First-principles data

[r²SCAN] wurtzite BeO, point defect Hᵢ, charge state -1 (remark: such values missed their lab check, which had only other elements): initial-state contribution to the Be 1s XPS binding-energy shift from the pristine crystal, averaged over 3 atoms 1.4 Å from the defect centre = -0.55 eV, initial-state contribution to the Be 1s XPS binding-energy shift from the pristine crystal, averaged over 3 atoms 2.3 Å from the defect centre = -0.50 eV, initial-state contribution to the Be 1s XPS binding-energy shift from the pristine crystal, averaged over 4 atoms 3.2 Å from the defect centre = -0.73 eV